According to r2SCAN, an O atom (bonded to 2 In and 1 Zn; 3.09 Å from the defect) at an O vacancy holding one H (charge +1; as H on metal; the missing O was bonded to 4 In; nearest metals In at 2.2 Å, In at 2.3 Å, In at 2.5 Å, In at 2.5 Å and Ga at 3.5 Å) in reduced-density amorphous InGaZnO₄ (ρ = 5.53 g cm⁻³) (remark: not checked against measurements; a learned potential made the glass; without the cell's charged background, about 0.2 eV higher per unit of positive charge; with the core hole its sign may differ) has an initial-state O 1s binding-energy shift (relative to its element's mean in the defect-free film) of -0.20 eV and an initial-state O 1s binding-energy shift (relative to the same atom without the defect) of 0.20 eV.